DFT results

Y2FeIrGa4 (Amm2), (010) surface, 8.4 Å film by HISS (remark: not the ground state) => DOS within ~0.2 eV of EF 0.353 states/eV per atom, spin polarization ratio near the Fermi energy -0.34 %, largest local magnetic moment (spin contribution) 3.132 Bohr magnetons